Calculated properties

Compound & Space group & Case & Method & T_N (fit to magnetic configurations) [K] & observed \\
\hline
ferric fluoride (FeF$_{3}$) & R32, no. 155 & transition: Néel & r2SCAN+U fit to orders, Monte Carlo & 342 & FeF3 (R-3c): Néel temperature = 365 K (weak ferromagnet) \\